## tetragonal GdRu2Ge2 (I4/mmm)
r2SCAN meta-GGA results
V/N: 17.8 A^3/atom

## C13H15NO5 (P-1)
r2SCAN+rVV10 results
V/N: 8.4 A^3/atom